thermal ALD of CoSi2 on Si-terminated CoSi2(111) using Co2(CO)8 and then SiH2Cl2, doses: 10 Pa for 2 s then 100 Pa for 10 s, with 5 s purges | a mean-field microkinetic model on RPBE//rev-vdW-DF2 (worse than guessing on published processes) (remark: this model missed its lab check; growth from the precursor alone may be false; the model has no sink for the precursor's carbon, so any that stays limits growth; some by-products' volatility is assumed; unlimited, CVD-like growth from an endless supply of gas, off the film's composition) | net Co loading per cycle at T = 400 °C: 7.8 atoms/nm² | net Si loading per cycle at T = 400 °C: 0.093 atoms/nm²
thermal ALD of CoSi on Co/Si-terminated CoSi(100) from Co(CO)3(NO), then Si2H6, doses: 10 Pa for 2 s then 100 Pa for 10 s, with 5 s purges | a mean-field microkinetic model on RPBE//rev-vdW-DF2 (worse than guessing on published processes) (remark: this model missed its lab check; growth from the precursor alone may be false; the model has no sink for the precursor's carbon, so any that stays limits growth; saturation is unsure, as dense layers rebuild the surface; no growth of CoSi, with solid Si3N4 favoured; that may be false, as this functional puts deposition too far uphill) | net Co loading per cycle at T = 200 °C: 0.14 atoms/nm² | net Si loading per cycle at T = 200 °C: 0.27 atoms/nm²
two-step (AB) thermal ALD of Co on single-crystal Co(0001), A = Co2(CO)8, B = NH3, doses: 10 Pa for 2 s then 100 Pa for 10 s, with 5 s purges | a mean-field microkinetic model on optB88-vdW//rev-vdW-DF2 (worse than guessing on published processes) (remark: this model missed its lab check; the model has no sink for the precursor's carbon, so any that stays limits growth; unlimited, CVD-like growth from an endless supply of gas) | net Co loading per cycle at T = 100 °C: 90 atoms/nm² | net Co loading per cycle at T = 300 °C: 170000 atoms/nm² | net Co loading per cycle at T = 400 °C: 160000 atoms/nm²